Calculated properties

AlNi in #221, Br bound to the Ni vacancy, Br next to 8 Al and 6 Ni, including the vacancy's formation, Br taken from HBr with release of H2, removed Ni referred to the pure element by r2SCAN+rVV10 on rescaled r2SCAN geometries (remark: not checked against measurements) => solution energy E_sol excluding zero-point energy 5.37 eV, zero-point-corrected dissolution energy (zero-point term from r²SCAN) 5.37 eV
ZrN in #225, silver interstitial (Ag_{i}) by optB86b-vdW on r2SCAN geometries (remark: not checked against measurements; it pushes an atom of N off its site) => solution energy of Ag relative to bulk Ag 10.18 eV
Sb interstitial in a-Si2N2O, charge -1, Fermi level at mid-gap, mean over cells' lowest sites by PBEsol on r2SCAN geometries (remark: not checked against measurements; a learned potential made the glass; the guest binds to a flaw of the glass in some cells; the glass settled further in some cells) => solution energy referenced to bulk Sb 2.78 eV, solution energy referenced to the isolated Sb atom -0.32 eV
Al3Ti in #139, substitutional palladium impurity at the aluminum site (PdAl), the lowest of the inequivalent sites by RPBE on r2SCAN geometries (remark: not checked against measurements) => dissolution energy of Pd with elemental bulk Pd and Al as reference states -0.23 eV
borosilicate glass with four B to 15 Si (modelled as Si30B8O72), one Ar atom, at one cell's lowest site, centred 3.57 Å from the nearest atom of the undisturbed glass, closest contact Ar to O 3.58 Å by rev-vdW-DF2 on r2SCAN+rVV10 geometries (remark: not checked against measurements; the glass is a bond-switching model) => incorporation energy relative to the isolated gas species (negative if bound) -0.29 eV
single Ba atom inserted into an amorphous SiCN:H network with 39 at.% H, charge +2, Fermi level at mid-gap, mean over cells' lowest sites by r2SCAN meta-GGA (remark: not checked against measurements; the glass is a bond-switching model; the glass settled further in some cells) => solution energy referenced to bulk Ba -0.30 eV, solution energy referenced to the isolated Ba atom -2.31 eV
an extra Ag atom in amorphous Na2Si2O5, charge 0, mean over cells' lowest sites by DD-PBE0 on r2SCAN geometries (remark: not checked against measurements; a learned potential made the glass) => solution energy referenced to the isolated Ag atom 0.15 eV
Mo interstitial in a-Zr2Al2O7, charge +1, Fermi level at mid-gap, mean over cells' lowest sites by r2SCAN meta-GGA (remark: not checked against measurements; a learned potential made the glass) => solution energy referenced to bulk Mo 2.45 eV, solution energy referenced to the isolated Mo atom -3.17 eV
Nb2N in P-31m, Ni on N's site, the lowest of the inequivalent sites by PBEsol on r2SCAN geometries (remark: not checked against measurements) => Ni impurity formation energy, referenced to bulk Ni and N2 5.60 eV
Na interstitial in a-TeO2, charge +1, Fermi level at mid-gap, mean over cells' lowest sites by r2SCAN+rVV10 on r2SCAN geometries (remark: not checked against measurements; a learned potential made the glass) => solution energy referenced to bulk Na -2.49 eV, solution energy referenced to the isolated Na atom -3.62 eV
AlRu in #221, F bound to the Al vacancy, F next to 2 Al and 2 Ru, one Ru atom moved from its own site to a site of Al, including the vacancy's formation, F taken from HF with release of H2, removed Al referred to the pure element by r2SCAN+rVV10 on rescaled r2SCAN geometries (remark: not checked against measurements) => solution energy E_sol excluding zero-point energy 4.47 eV, zero-point-corrected dissolution energy (zero-point term from r²SCAN) 4.40 eV
TiN in Fm$\bar{3}$m, no. 225, gold atom occupying a nitrogen lattice site, rich limits set by the pure elements or spontaneous vacancies, ignoring other compounds by optB86b-vdW on r2SCAN geometries (remark: not checked against measurements) => E_sol(Au), Ti-rich, μ_Au = E_bulk(Au) 5.17 eV, E_sol(Au), N-rich, μ_Au = E_bulk(Au) 7.69 eV